First-principles data

underdense amorphous InGaZnO$_{4}$ of density 5.53 g/cm³, 13 non-hydroxyl O atoms (those within 4 Å of the defect) at interstitial H (charge +1; as a hydroxyl; nearest metals In at 2.6 Å, In at 2.6 Å, Zn at 2.8 Å, Ga at 3.0 Å and Ga at 3.0 Å) / r2SCAN (remark: not checked against measurements; a learned potential made the glass; without the cell's charged background, about 0.2 eV higher per unit of positive charge) / mean initial-state chemical shift in O 1s binding energy with respect to the same sites in the defect-free host 0.14 eV
single adsorbed Cu atom on Cu(100) surface-alloyed with Ta to 25% of the top layer / PBEsol (remark: the same calculation in r2SCAN+rVV10 missed its lab check on metal adatoms; the adatom is partly embedded, or the surface buckles under it; the added element's arrangement is assumed) / ΔE$_{ads}$ from the free atom (negative = exothermic) -4.428 eV
tetragonal GeSi$_{3}$ (P$\bar{4}$m2, tetragonal), Ir$_{Si}$ defect, an ordered alloy, on the 1c site with 4 Si neighbours at a mean 2.36 Å, in the growth that favours it most, with chemical potentials relative to the elements of -1.78 eV for Ir and 0 eV for Si / r2SCAN with HSE06 band edges (remark: the defect may not keep this charge in a larger cell; not checked against measurements) / formation energy at the VBM for charge state -2 4.50 eV
hexagonal indium arsenide (P6$_{3}$mc, hexagonal), inversion domain boundary described by Holt's model, with (10$\bar{1}$0) boundary plane,, after sliding sideways from the ideal structure / r2SCAN (remark: not checked against measurements) / fault energy per unit area 425 mJ/m²
single gas-phase pair of neutral Al and Nb atoms, lowest electronic state found, spin-unrestricted / scalar-relativistic r2SCAN / spin-squared expectation value ⟨S²⟩ at 0.5 Å 2.12 / spin-squared expectation value ⟨S²⟩ at 0.6 Å 2.06 / spin-squared expectation value ⟨S²⟩ at 0.7 Å 2.02 / spin-squared expectation value ⟨S²⟩ at 0.8 Å 2.02 / spin-squared expectation value ⟨S²⟩ at 0.9 Å 2.02 / spin-squared expectation value ⟨S²⟩ at 1 Å 2.04
wurtzite Al$_{0.75}$Sc$_{0.25}$N with 8.33% Zn and 8.33% Si on the cation sublattice, stress-free, one quasi-random Al28Sc12Si4Zn4N48 cell / HSE06 (remark: this method missed its lab check) / calculated energy gap (counting any defect levels) 3.84 eV
an intermediate of the gas-phase ligand exchange HfF4 + Al(C2H5)3 → Hf(C2H5)F3 + Al(C2H5)2F, singlet, with both the old and the new bonds / ωB97M-V//ωB97X-D3(BJ) (remark: not checked against measurements) / enthalpy at 298 K with respect to the infinitely separated reactants -106.3 kJ/mol
wurtzite GaN with 4.17% Ca and 4.17% Zr on the cation sublattice, stress-free, one quasi-random Ga44Ca2Zr2N48 cell, lowest unconstrained path found for polarization reversal in 48 formula units / PBEsol (remark: not checked against measurements) / energy barrier for polarization reversal 100.9 meV per formula unit
amorphous phase of In-Ga-Zn-O with 10:1:1 cation stoichiometry, O atom (of a hydroxyl; neighbours In at 2.29 Å (which has 6 O), In at 2.34 Å (6 O), In at 2.43 Å (6 O); H at 0.974 Å; 0.97 Å from the defect) at interstitial H (charge +1; as a hydroxyl; nearest metals In at 2.6 Å, In at 2.7 Å, In at 2.7 Å, Ga at 2.9 Å and In at 3.0 Å), 1 eV broadening, energy scale calibrated to ZnO's measured peak / r2SCAN with a full core hole (remark: not checked against measurements; a learned potential made the glass) / maximum cross section σ$_{max}$ of the sole O K-edge absorption peak 1.84 Mb
single Ca adatom on a free-standing pristine 1T-SnS$_{2}$ monolayer, where it lands / r2SCAN+rVV10 / q$_{Bader}$(Ca) 1.50 e / Ca magnetic moment (Hirshfeld) 0.00 μ_B / net spin moment 0 μ_B / shortest calcium–sulfur distance 2.66 Å / shortest calcium–tin distance 3.04 Å
P21/c monoclinic phase of HfO$_{2}$ with Sm dopants at 6.25% of cation sites and charge-neutralizing O vacancies at 1.56% of sites, stress-free, one quasi-random Hf30Sm2O63 cell / r2SCAN (remark: not checked against measurements) / average high-frequency dielectric constant ε$_{∞}$ 4.49
*CH$_{3}$F → *CH$_{3}$ + *F over Mo(111) / harmonic transition-state theory on rev-vdW-DF2 (remark: this method missed its lab check on barriers) / log10(k$_{1}$/s⁻¹), forward step, T = 200 °C 5.8 / log10(k$_{1}$/s⁻¹), forward step, T = 300 °C 6.8 / log10(k$_{1}$/s⁻¹), forward step, T = 400 °C 7.5 / log10 of the reverse rate coefficient in s⁻¹ per surface site at 300 °C, for unit coverages of the reacting species -12.1 / log10 of the reaction probability per incident gas molecule at 300 °C -4.5
Pca2₁ Hf$_{0.5}$Zr$_{0.5}$O$_{2}$ with 3.12% Mg on cation sites, compensated by vacancies on 1.56% of O sites, (111) film at -3% biaxial strain, one quasi-random Zr16Hf15MgO63 cell / r2SCAN+rVV10 (remark: not checked against measurements) / a-axis length 5.173 Å / unit-cell dimension along the b axis 4.999 Å / cell parameter c 5.028 Å
β-silicon nitride, nearest-neighbor Vac$_{N}$–Ti$_{Si}$ pair, charge 0, spin 1/2, on the N site with 3 Si at a mean 1.73 Å, about Cs symmetry, nucleus: Si with 3 N at 1.73 to 1.77 Å, 2.66 Å from the atom with the most spin / HSE06 / spin-up minus spin-down electron count in the atom's Voronoi cell 0.090 electrons / local s-channel spin population (PAW-sphere projection) 0.013 electrons / atomic p spin population ρ$_{p}$ (PAW sphere) 0.029 electrons / atomic d spin population ρ$_{d}$ (PAW sphere) 0.004 electrons
hydroxylated α-cristobalite SiO$_{2}$(101) (single silanols, 4.9 OH/nm²), Cl atom (in CH3Cl3Mo; bonded to Mo; one of 3 alike) of the adsorbed product of the step O-MoCl4* + AlMe3 → O-MoMeCl3* + AlMe2Cl (earlier: MoCl5 binds at O-H and loses Cl as HCl), coverage 0.61 per nm² / PBEsol ΔSCF on r2SCAN+rVV10 geometries (remark: its lab check passed, but had no case like this; the product may have lower forms) / Cl 2p3/2 binding energy (referenced to the vacuum level of the adsorbate-free surface, calibrated to one measured line) 204.77 eV
single gas-phase pair of neutral Sn and Ba atoms, lowest electronic state found, head-on collision, by centre-of-mass energy / scalar-relativistic ωB97M-V (remark: not checked against measurements) / distance of closest approach r$_{0}$ at E = 1000 eV 0.743 Å / distance of closest approach r$_{0}$ at E = 3000 eV 0.534 Å